Computed values

Crystal  Space group  Case  Method  Result
Y2Sc2InN5  Imm2  -  DFT-PBEsol  median ħω of optical transitions 4.361 eV
AgNCO  Pm, no. 6  -  r2SCAN+rVV10  median ħω of optical transitions 5.777 eV
CClN  I4mm  at 2 GPa  HSE06+BSE  median ħω of optical transitions 8.771 eV
PbTe (lead(II) telluride)  P6₃/mmc, no. 194  +2% strain along the [0001] axis, no transverse cell relaxation  DFT-r2SCAN  median ħω of optical transitions 2.636 eV; strain energy 3.309 meV per atom; σ_uniaxial (tensile > 0) 1.484 GPa
PtTl₂F₆  P3̄m1, no. 164  +3% strain along the [11̄00] axis, no transverse cell relaxation  DFT-PBEsol  median ħω of optical transitions 6.858 eV; strain energy 1.199 meV per atom; σ_uniaxial (tensile > 0) 1.242 GPa
MgMoO₄ (magnesium molybdate)  P4/nbm, no. 125  -  DFT-PBEsol  median ħω of optical transitions 6.247 eV
orthorhombic barium metasilicate  -  +2.4% equibiaxial strain in (001)  rSCAN  median ħω of optical transitions 11.76 eV
Ir8Te5S7  P1  +1.2% biaxial strain in the (001) plane  DFT-r2SCAN  median ħω of optical transitions 2.296 eV; strain energy 5.131 meV per atom; mean in-plane stress (negative in compression) 3.623 GPa
ordered Sr₂AlGeAs₀.₅P₀.₅  Pm, no. 6  -  LAK  median ħω of optical transitions 2.722 eV
LaHfSbO6  P312  +1% biaxial strain in the (11-20) plane, other dimensions held  DFT-r2SCAN  median ħω of optical transitions 9.272 eV; strain energy 2.316 meV per atom; mean in-plane stress (negative in compression) 2.925 GPa
CaTiP₂O₈  C2/m, no. 12  (100) in-plane biaxial strain of +3.6%, no out-of-plane cell relaxation  DFT-r2SCAN  median ħω of optical transitions 8.655 eV; mean in-plane stress (negative in compression) 7.435 GPa
KCO2H  Cmcm  -2% biaxial strain in the (100) plane  DFT-r2SCAN  median ħω of optical transitions 13.16 eV; strain energy 1.560 meV per atom; mean in-plane stress (negative in compression) -0.670 GPa